Simulation summary

With DFT-LDA, we obtain for the (100) surface of In5P3Sb2 [C2] (4.8 Å film) a workfunction of 4.23 eV.
With r²SCAN-L, we obtain for Mg2ScZn(110) [P4mm, no. 99] (17.8 Å thick) a workfunction of 3.53 eV.
Calculations on Y5RuIr4(110) [P4/mmm, no. 123] (7.2 Å thick) with HSE12s yield a workfunction of 3.85 eV.
With HISS, we obtain for Ca2Ag(100) [I4/mmm, no. 139] (5.5 Å thick) a workfunction of 3.19 eV.
With HSE12s, we obtain for LaCoPdSb2(110) [P4/nmm, no. 129] (9.0 Å thick) a workfunction of 4.33 eV.
With DFT (PBEsol), we obtain for a (100)-oriented film of Mg4CuZn (roughly 13 angstroms thick) a workfunction of 3.49 eV.
Calculations on TaPt8(110) [I4/mmm, no. 139] (11.8 Å thick) with WC yield a workfunction of 5.23 eV.
With SG4, we obtain for SrMgZnGe2(100) [I-4m2, no. 119] (8.8 Å thick) a workfunction of 3.25 eV.
Calculations on a (110)-oriented film of Co2PtAl3 (thickness t ≈ 8 Å (ordered-cell indices), Ga substitution at the outermost Al sites) with r2SCAN meta-GGA (remark: doubtful) yield a workfunction of 4.95 eV.
With DFT (PBEsol), we obtain for RuPt(11-20) [P-6m2, no. 187] (4.1 Å thick) a workfunction of 5.16 eV.
With DFT (PBEsol), we obtain for a (311)-oriented film of platinum dialuminide (PtAl2) (roughly 7 angstroms thick) a workfunction of 4.53 eV.
Calculations on the (010) surface of Ba4SrAu [P21/m] (12.5 Å film) with MS0 yield a workfunction of 2.23 eV.